Simulation summary

## Au7Ag2 in P-31m, no. 162, neutral Vac(Ag), 27-atom cell
r2SCAN results
average outward breathing displacement of the defect's nearest neighbours: -0.047 Å
maximum displacement of a host atom from its unrelaxed position: 0.072 Å

## Y4CNO2 in I4/mmm, no. 139, neutral N(C), 32-atom cell
r2SCAN results
average outward breathing displacement of the defect's nearest neighbours: 0.005 Å
maximum displacement of a host atom from its unrelaxed position: 0.030 Å

## Mg2Pd5Au5 in C2/m, no. 12, neutral Vac(Au) (next to 3 Au, 2 Mg and 7 Pd), 36-atom cell
r2SCAN results
average outward breathing displacement of the defect's nearest neighbours: -0.043 Å
maximum displacement of a host atom from its unrelaxed position: 0.126 Å

## Co5B2Si in Fmmm, no. 69, neutral B(Si), 32-atom cell
r2SCAN results
average outward breathing displacement of the defect's nearest neighbours: -0.071 Å
maximum displacement of a host atom from its unrelaxed position: 0.128 Å